{"formula": "AuGa2/β-Ga2O3 (-201) stack", "xc": "DFT (r2SCAN)", "energy per unit interface area [J/m²]": 0.95}
{"formula": "LaIr2/4H-SiC (0001) stack", "xc": "DFT (r2SCAN)", "energy per unit interface area [J/m²]": 1.15}
{"formula": "Mo2S3/SiGe (110) stack", "xc": "DFT (r2SCAN)", "energy per unit interface area [J/m²]": 0.66}
{"formula": "V3Sn/CdTe (001) stack", "xc": "DFT (r2SCAN)", "energy per unit interface area [J/m²]": 0.75}
{"formula": "Pd/ZnS (001) stack", "xc": "DFT (r2SCAN)", "energy per unit interface area [J/m²]": 0.81}
{"formula": "Zr3Au/6H-SiC (000-1) stack", "xc": "DFT (r2SCAN)", "energy per unit interface area [J/m²]": 0.89}
{"formula": "Mg2Au/InP (001) stack", "xc": "DFT (r2SCAN)", "energy per unit interface area [J/m²]": 0.34}
{"formula": "La/ZnS (110) stack", "xc": "DFT (r2SCAN)", "energy per unit interface area [J/m²]": -4.86}
{"formula": "WIr/ZnO (0001) stack", "xc": "DFT (r2SCAN)", "energy per unit interface area [J/m²]": 2.36}
{"formula": "PdSn on GaN(000-1)", "xc": "DFT (r2SCAN)", "energy per unit interface area [J/m²]": 1.76}
{"formula": "CoPt3 on 3C-SiC(001)", "xc": "DFT (r2SCAN)", "energy per unit interface area [J/m²]": 0.51}
{"formula": "Zr2Rh/c-BN (110) stack", "xc": "DFT (r2SCAN)", "energy per unit interface area [J/m²]": 2.57}
{"formula": "TiPt8/Ga2AsP (110) stack", "xc": "DFT (r2SCAN)", "energy per unit interface area [J/m²]": 0.04}
{"formula": "ScGa2 on InAlAs2(001)", "xc": "DFT (r2SCAN)", "energy per unit interface area [J/m²]": 0.33}
{"formula": "WB2/AlN (0001) stack", "xc": "DFT (r2SCAN)", "energy per unit interface area [J/m²]": 1.59}
{"formula": "TiIr3 on c-BN(110)", "xc": "DFT (r2SCAN)", "energy per unit interface area [J/m²]": 3.53}
{"formula": "Y3Ge5/AlN (0001) stack", "xc": "DFT (r2SCAN)", "energy per unit interface area [J/m²]": 1.48}
{"formula": "IrSn2/SiGe (001) stack", "xc": "DFT (r2SCAN)", "energy per unit interface area [J/m²]": 0.70}
{"formula": "Sn on GaSb(001)", "xc": "DFT (r2SCAN)", "energy per unit interface area [J/m²]": 0.14}
{"formula": "Y5Si3/GaAs (001) stack", "xc": "DFT (r2SCAN)", "energy per unit interface area [J/m²]": -0.81}
{"formula": "LaNi3/AlN (000-1) stack", "xc": "DFT (r2SCAN)", "energy per unit interface area [J/m²]": 1.20}
{"formula": "Pd5In3/diamond (111) stack", "xc": "DFT (r2SCAN)", "energy per unit interface area [J/m²]": 4.51}
{"formula": "PtZn/ZnO (000-1) stack", "xc": "DFT (r2SCAN)", "energy per unit interface area [J/m²]": 1.39}
{"formula": "Y3Si5 on Si(001), with segregated O", "xc": "DFT (r2SCAN)", "energy per unit interface area [J/m²]": -0.02}